Calculated properties

Calculations on a Si atom (in C4H11O3Si; bonded to 3 O, and to 2 O of the surface) of the adsorbed product of the step O-Si(OEt)3* + H2O → O-Si(OH)(OEt)2* + EtOH (earlier: Si(OEt)4 binds at O-H and loses OEt as EtOH) on hydroxylated (1̄11) surface of monoclinic HfO₂ with 2.3 terminal and 2.3 bridging OH groups per nm² (θ = 0.76 nm⁻²) with HSE06 ΔSCF on r2SCAN+rVV10 geometries (remark: its lab check passed, but had no case like this; the product may have lower forms) yield a Si 2p3/2 binding energy (referenced to the vacuum level of the adsorbate-free surface, calibrated to one measured line) of 107.30 eV.
Calculations on an O atom (neighbours Zn at 1.95 Å (which has 4 O), Zn at 2.03 Å (4 O), Zn at 2.16 Å (4 O), In at 2.25 Å (6 O)) in amorphous InZnO_x (In/Zn = 1/5) (non-defective cell, melt-quench realization 3, spectrum broadened by 1 eV, photon energies calibrated using the experimental ZnO peak) with LAK with a full core hole on r2SCAN geometries (remark: not checked against measurements; a learned potential made the glass) yield an O K-edge σ_abs at peak 1 of 3 of 1.09 Mb, an O K-edge XAS peak cross-section (peak 2 of 3) of 0.91 Mb and an O K-edge XAS peak height (absolute cross section, 3rd of 3 peaks) of 0.40 Mb.
With rev-vdW-DF2, we obtain for the reaction Mo((CH3)3CN)2(N(CH3)2)2* → Mo((CH3)3CN)(N(CH3)2)2* + (CH3)3CN* on Mo(321) precovered with 1.8 (CH3)3CN per nm² (simulation cell of 1.67 nm² in the surface plane) (remark: this method missed its lab check on clean surfaces' barriers; it may split as it lands) an intrinsic activation energy of the surface step, from the adsorbed reactant of 0.63 eV.
With rev-vdW-DF2, we obtain for the reaction Ir(MeCp)(chd)* → Ir(chd)* + (MeCp)* on Ir(211) precovered with 1.6 (MeCp) per nm² (1.82 nm² cell, chd: 1,3-cyclohexadiene) (remark: this method missed its lab check on clean surfaces' barriers; an adsorbate's ring lies on the surface, and has nearly left its metal) an intrinsic activation energy of the surface step, from the adsorbed reactant of 0.51 eV.
With DFT (r2SCAN), we obtain for an In atom (bonded to 5 O; 2.61 Å from the defect) at interstitial H (charge +1; as a hydroxyl; nearest metals In at 2.6 Å, In at 2.6 Å, In at 2.6 Å, In at 2.7 Å and In at 2.8 Å) in amorphous In2O3 (remark: such values missed their lab check, which had only other elements; a learned potential made the glass) a ¹¹⁵In nuclear quadrupole coupling constant (C_Q) of -145 MHz and an asymmetry parameter η of the electric field gradient tensor of 0.40.
With transition-state theory on RPBE with r2SCAN+rVV10's prefactor, we obtain for a single W adatom on Ta(110) covered by one pseudomorphic Mo layer (remark: not checked against measurements; the added element's arrangement is assumed) a per-path rate constant for hopping in the lowest-barrier direction at 25 °C of 0.63 s⁻¹, a per-path rate constant for hopping in the lowest-barrier direction at 100 °C of 170 s⁻¹, a per-path rate constant for hopping in the lowest-barrier direction at 250 °C of 100000 s⁻¹ and a per-path rate constant for hopping in the lowest-barrier direction at 400 °C of 3.5e+06 s⁻¹.
With HSE06 band edges on the r2SCAN+rVV10 line-up, we obtain for a shorted capacitor of polar (Pca21) Hf0.5Zr0.5O2 (001) between Ti-ended TiN(111) electrodes (8 cation planes thick, ordered alloy, rock-salt TiN strained to fit the film, abrupt single-domain model, polarization counted from cubic fluorite, with Pt in place of the metal of the electrode's first plane at its top interface, polarized toward the top interface) (remark: this method missed its lab check; an electrode reconstructed) a conduction-band offset from the electrode Fermi level (P away from the interface) of 1.55 eV, an n-type Schottky barrier with polarisation pointing towards the interface of 3.26 eV, a φBp at the interface where P points from the electrode into the film of 4.26 eV and a depth of the valence-band maximum below the electrode Fermi level (P toward the interface) of 2.55 eV.
With r2SCAN ΔSCF on HSE06 geometries, we obtain for a Si atom (bonded to 3 O at 1.56 to 1.59 Å; 4.1 Å from the defect's centre; 0.6 Å into the amorphous SiO2 from the interface) at an O vacancy with added S (charge +6; 2.8 Å into the amorphous InGaZnO4 from the interface) in a stack of a-SiO₂/a-InGaZnO₄ stack (remark: atoms' shifts narrowly missed their lab check; one small model of the interface; includes a wider rearrangement of the stack; an unsure alignment; atoms move off their sites; the passivant doesn't stay bonded at the defect; the frozen core made Si's shifts 12% too large in test molecules) a Si 2p core-electron binding energy shift (ΔCEBE), zeroed at the interior average of the amorphous SiO₂ film without the defect of 1.19 eV.
With ωB97M-V//r2SCAN+rVV10, we obtain for the reaction Sc(Me2amd)* + 2 F* → Sc vacancy + ScF2(Me2amd)(g) (Me2amd = N,N'-dimethylacetamidinate) at a top Sc atom (originally bonded to 6 F) on six-coordinated surface site of ScF₃(100) (lateral cell area of 1.62 nm²) (remark: not checked against measurements; includes a rearrangement of the surface; the vacancy's form may be peculiar to r2SCAN+rVV10) an E_des of the etch product of 4.73 eV.
Calculations on the gas-phase protolysis SnClF + HF → SnF2 + HCl with ωB97X-D3(BJ) yield an activation entropy ΔS‡ at 298 K and 1 bar for the singlet pathway from isolated reactants of -138.5 J/(mol K) and a vibrational zero-point component of Δ‡H on the singlet PES referenced to the separated reactants of -2.8 kJ mol⁻¹.
With r2SCAN+rVV10, we obtain for the reaction S(g) → S(surface) on initially bare Ge(100), with buckled dimers (p(2×2)), after adsorbing 3.1 S per nm² (1.28 nm² cell) (remark: this method missed its lab check on metals; a rebuilt layer, which a real surface needn't reach) a ΔEr averaged over coverage from 0 to this value of -4.21 eV.
With DFT (r2SCAN), we obtain for the complex formed by a Mg-on-Al substitution and a N-on-O substitution in alpha-Al₂O₃ (space group #167) (charge +2, C1 symmetry, atom: the defect's N, with 2 O, 2 Al and 1 Mg as neighbours) an Einstein wavenumber ν̃_E in the stiffest direction with the remaining atoms held fixed of 759 cm⁻¹, a ν̃_E (intermediate-stiffness axis, all other atoms fixed) of 652 cm⁻¹ and a lowest principal Einstein frequency of the atom with the rest of the lattice held fixed of 561 cm⁻¹.
With r2SCAN+rVV10, we obtain for one Ar atom in non-crystalline Hf₂Si₂O₅N₂ (at one cell's bottleneck, in a ring of 1 Hf, 5 Si, 4 N and 2 O atoms, centred 2.06 Å from the nearest atom of the undisturbed glass, closest contact Ar to O 2.43 Å) (remark: not checked against measurements; a learned potential made the glass) an ETS − E_gas for permeation (TS: highest point of the easiest path through the glass, gas: free-gas reference state) of 3.06 eV and a zero-point contribution to the permeation barrier of 0.04 eV.
Calculations on the complex formed by a Li-on-Ga substitution and a Mn-on-Ga substitution in GaN (charge -2, spin 2, about Cs symmetry, nucleus: Ga with 4 N at 1.91 to 1.95 Å, 3.22 Å from the atom with the most spin) with hybrid DFT (HSE06) (remark: the isotropic part lacks core polarization) yield a smallest-magnitude principal value of the ⁶⁹Ga hyperfine tensor of 11.0 MHz, a ⁶⁹Ga principal hyperfine coupling constant (second largest in magnitude) of 11.9 MHz and a gallium-69 hyperfine parameter along the principal axis of strongest coupling of 13.8 MHz.
Calculations on the reaction Si-O + H2S → Si-SH + H-O of one molecule with one Si-O bond in non-crystalline HfSiO₄ (at the TS, attacked Si[4O] on a representative 1.66 Å bond, leaving O[1Si, 2Hf] at 100° and 101° to the bond) with r2SCAN+rVV10 (remark: a learned potential made the glass; leaves out any barrier to the bond's final parting; a higher saddle may lie on the way) yield an imag. freq. (rest of host fixed) of 500 cm⁻¹, a distance between the attacked Si and the leaving O of 1.77 angstrom, a distance of the molecule's sulfur atom from the attacked silicon atom of 2.35 angstrom, a d(S_molecule–H_transferred) of 1.77 angstrom and a r(leaving O···transferred H) of 1.10 angstrom.
Calculations on WO2Cl2 adsorbed on Si-terminated tetragonal WSi2(112) precovered with 5.6 I per nm² (1.24 nm² cell) with RPBE//rev-vdW-DF2 (remark: the same calculation in rev-vdW-DF2 missed its lab check on clean surfaces; the surface itself rearranges; the layer rearranges into a lower form than its reference; an adsorbed state may be short-lived; may include a further rebuilding of the surface) yield a surface binding energy of the adsorbate, Eb (negative if bound) of 1.46 eV.